First-principles data

r2SCAN-D4/SMD//B3LYP-D4 run on the aqueous cleavage of the In-O bond of In(OH)2(H2O)-OIn(OH)2(H2O) (a cluster model of In2O3) by HBr, 3 further explicit waters, etchant at 1 mol/L, its parts already together, a path on which the metal first binds the new group (remark: this method missed its lab check; includes the metal's uptake of water; the metal may hold too few waters; forms with a further bridge, which can be much lower, were left out) finished: complexation free energy at 25 °C (reactant complex minus separated reactants) = -86.9 kJ mol⁻¹, Gibbs energy of activation Δ‡G for TS1 measured from the isolated reactants (formation of the In-Br bond, 25 °C) = -81.4 kJ mol⁻¹, ΔG of TS2 vs. separated reactants (In–O cleavage, 25 °C) = -94.5 kJ mol⁻¹, Gibbs free energy change from the separated reactants to the product complex at 25 °C = -100.6 kJ mol⁻¹